Q: What does PBEsol give for Li2In2Se3Te in #5?
A: The average volume per atom is 27.3 A^3/atom.

Q: What does optB86b-vdW give for LiAgB2S4 in #82?
A: The average volume per atom is 15.4 A^3/atom.